First-principles data

compound & symmetry & system & functional & paramagnetic DFT+DMFT gap [eV] & largest long-lived local moment along one axis in paramagnetic DMFT [μ_B] & maximum instantaneous local moment along a single axis (DMFT) [μ_B] \\
\hline
Ti$_2$Si$_2$O$_7$ & C2/m, No. 12 & double counting: following, bands: pbesol, kelvin: 600 & PBEsol+DMFT at 600 K, paramagnetic & 1.6 & 0.98 & 1.29 \\
LuNiO$_2$ & P2$_1$/m, No. 11 & double counting: following, bands: pbesol, kelvin: 600 & PBEsol+DMFT at 600 K, paramagnetic & 1.4 & 0.99 & 1.12 \\